Formula; Symmetry; System; Theory; Remark; Result
CoF₆Rb₃; C2/m; -; r2SCAN+U; has imaginary modes; "most imaginary phonon frequency -37 cm-1; highest phonon frequency 536 cm-1; highest longitudinal phonon frequency at gamma 536 cm-1"
MgO₂Sr; Pnma; electrons; r2SCAN + spin-orbit coupling; -; "Seebeck coefficient at 300 K (doping 1e+18 per cm³) -371 μV/K; Seebeck coefficient at 300 K (doping 1e+19 per cm³) -184 μV/K; Seebeck coefficient at 300 K (doping 1e+20 per cm³) -54 μV/K"